Q: What does SCAN give for Sr2CuBiO6 [Fm-3m]?
A: The density of states within about 0.2 eV of the Fermi energy is 0.239 states/eV per atom.

Q: What does PBE give for Nb2Mo2Ge3Si5 [Amm2]?
A: The density of states within about 0.4 eV of the Fermi energy is 0.306 states/eV per atom.

Q: What does MACE-MPA-0+D3(BJ) (machine-learned potential) give for In3Ga2AlSb6 [Cm] (biaxial ε∥ = -0.75%, (001) plane)?
A: The elastic strain energy is 1.118 meV atom⁻¹ and the mean in-plane stress (negative in compression) is -0.762 GPa.

Q: What does PBE+U give for NiSnNb2O8 [C2/m] (biaxial ε∥ = -1%, (001) plane)?
A: The calculated band gap is 2.93 eV.

Task: estimate the PBE result for Mg2FeB6 [C2/m].
Answer: E_f -0.10 eV/atom

Task: estimate the RPBE result for ZnGeN2 [P3m1].
Answer: E_f 0.14 eV/atom

Task: estimate the r2SCAN result for VRu2NbO8 [Pm].
Answer: spin polarization P close to the Fermi level 23.95 % and max. atomic spin moment ms 1.121 μ_B

Q: What does r2SCAN give for WTiSe2Te2 [P-6m2] (remark: doubtful: it includes the strain energy of another functional's geometry)?
A: The E_f is -0.57 eV/atom.

Task: estimate the PBE result for SrCd2O3 [Cmmm] (remark: doubtful: it includes the strain energy of another functional's geometry).
Answer: E_f -1.40 eV/atom

Q: What does PBEsol give for HfTiN2O [Cm] ([100]–[010] shear strain: +3.38%) (remark: doubtful: the cells may differ in a second way, such as a distortion that only some of them made, so their differences needn't come from the stated change)?
A: The electron band mass is 2.00 m₀.

Task: estimate the GFN1-xTB (tight binding) result for Co3Ni2Si10 [C2/m] (uniaxial strain ∥ [001]: -1%).
Answer: elastic strain energy 0.633 meV atom⁻¹ and tension-positive uniaxial stress -1.420 GPa

Q: What does PBE give for RuCo2PdSi8 [P4/mmm] (2 GPa)?
A: The lattice parameter a is 3.784 angstrom, the lattice parameter c is 11.74 angstrom, the density is 5.431 g/cc, the average nearest-neighbor distance is 2.336 angstrom, the minimum first-shell distance around Si is 2.288 angstrom and the longest Si bond length in the first coordination shell is 2.676 angstrom.

Q: What does rev-vdW-DF2 give for GeAs2S2Te2 [R3m]?
A: The density is 5.409 g/cc, the average nearest-neighbor distance is 2.699 angstrom, the lattice parameter a is 3.887 angstrom, the lattice parameter c is 38.13 angstrom and the d_avg (As site to first-shell neighbours) is 2.726 angstrom.

Q: What does WC give for 3C-SiC (uniaxial strain ∥ [001]: +2.4%)?
A: The harmonic mean of the directional hole effective masses is 0.497 m₀, the elastic strain energy is 5.711 meV atom⁻¹ and the tension-positive uniaxial stress is 7.955 GPa.
Experiment gives unstrained SiC (3C, F-43m) a hole mass of 0.45 m_e.

Task: estimate the TPSS result for TiTaSiGe [Pmmm] ((001) biaxial strain, ε∥ = +2%, ε⊥ = 0).
Answer: density of states within about 0.2 eV of the Fermi energy 0.485 states/eV per atom

Q: What does GFN1-xTB (tight binding) give for HfSi2N4 [Pm] (uniaxial strain ∥ [010]: -1%)?
A: The elastic strain energy is 0.995 meV atom⁻¹ and the tension-positive uniaxial stress is -2.565 GPa.